Calculated properties

Within DFT-r2SCAN, Ga4CoFe2 in C2/m is found to have a shear modulus of 55 GPa and a Young's modulus of 142 GPa.
Within DFT-r2SCAN, Zr2Si in I4/mcm is found to have a shear modulus of 96 GPa and a Young's modulus of 232 GPa.
CaPtCd2 in Cmcm was studied in DFT-r2SCAN, where its shear modulus equals 23 GPa and its Young's modulus equals 62 GPa.
Within DFT-r2SCAN, LaSiO3F in P-62c is found to have a shear modulus of 47 GPa and a Young's modulus of 124 GPa.
TiSc2O5 in Cmcm was studied in DFT-r2SCAN, where its shear modulus equals 70 GPa and its Young's modulus equals 185 GPa.
Within r²SCAN+rVV10, PtTe2 in P-3m1 is found to have a shear modulus of 35 GPa and a Young's modulus of 88 GPa.
Within DFT-r2SCAN, Sc2TiNi3 in Immm is found to have a shear modulus of 43 GPa and a Young's modulus of 116 GPa.
Nb3Hf in Immm was studied in DFT-r2SCAN, where its shear modulus equals 41 GPa and its Young's modulus equals 113 GPa.
Hg2In2Te in R-3m was studied in r²SCAN+rVV10, where its shear modulus equals 11 GPa and its Young's modulus equals 30 GPa.
Within DFT-r2SCAN, Tm3As2S in Immm is found to have a shear modulus of 65 GPa and a Young's modulus of 158 GPa.
Within DFT-PBEsol, MoTi7N8 in Fm-3m is found to have a shear modulus of 194 GPa and a Young's modulus of 482 GPa.
Sc5Ge2Se2 in Cmce was studied in r²SCAN+rVV10, where its shear modulus equals 49 GPa and its Young's modulus equals 123 GPa.
CsSbTeO6 in Imma was studied in r²SCAN+rVV10, where its shear modulus equals 91 GPa and its Young's modulus equals 223 GPa.
Within r²SCAN+rVV10, GdHBrF in R-3m is found to have a shear modulus of 24 GPa and a Young's modulus of 60 GPa.
Within r²SCAN+rVV10, Al2Sr2O5 in Ima2 is found to have a shear modulus of 65 GPa and a Young's modulus of 169 GPa.
Within r²SCAN+rVV10, Cu2Ba2S3 in C2/m is found to have a shear modulus of 18 GPa and a Young's modulus of 48 GPa.
Within r²SCAN+rVV10, Sc4BiTe3 in I4/mmm is found to have a shear modulus of 36 GPa and a Young's modulus of 92 GPa.
Within r²SCAN+rVV10, NiAs-type MgTe in P6_3/mmc is found to have a shear modulus of 25 GPa and a Young's modulus of 66 GPa.
In31AuTe16Se32 in Cm was studied in r²SCAN+rVV10, where its shear modulus equals 11 GPa and its Young's modulus equals 28 GPa.
Within r²SCAN+rVV10, SnPbTl8Te6 in I4/m is found to have a shear modulus of 18 GPa and a Young's modulus of 46 GPa.
TlMoHf2 in P4/mmm was studied in DFT-PBEsol, where its shear modulus equals 55 GPa and its Young's modulus equals 144 GPa.
When Cd3Mg (P63/mmc) is measured, the shear modulus is 11 GPa (Voigt average from measured stiffnesses). Within DFT-r2SCAN, D019 Cd3Mg is found to have a shear modulus of 17 GPa and a Young's modulus of 45 GPa.
InBiS3 in P2_1/m was studied in r²SCAN+rVV10, where its shear modulus equals 22 GPa and its Young's modulus equals 56 GPa.
Within r²SCAN+rVV10, Ac2SnI2 in R-3m is found to have a shear modulus of 12 GPa and a Young's modulus of 29 GPa.